Simulation summary

Si(100)-(2×1), with one F on each dimer atom, etch step (*Si)2(*SiF)Si• + C2F6(g) → (*Si)2(*SiF)SiF + CF3(CF2)(g) (the dangling bond taking F from C2F6), 1.18 nm² cell by HSE06-D3(BJ)//r²SCAN+rVV10 (remark: not checked against measurements) -> E_ads before reaction (negative = bound) -0.21 eV, E_rxn, isolated reactants to isolated products -0.27 eV, energy of the adsorbed product state with respect to the separated reactants -0.45 eV, desorption energy of the volatile product 0.18 eV
amorphous SiO2 surface with an OH density of 4.1 nm⁻², reaction O-H* + SiHMe(OEt)2 → O-SiHMe(OEt)* + EtOH (first ligand exchange), 1.45 nm² cell by ωB97M-V//r²SCAN+rVV10 with a CCSD(T) cluster correction (remark: not checked against measurements; one patch of a glass that a learned potential made) -> E_ads before reaction (negative = bound) -1.30 eV, energy of reaction between isolated reactants and isolated products -0.75 eV, pre-desorption reaction energy, from separated reactants to adsorbed products -1.30 eV, desorption energy of the gas-phase product 0.55 eV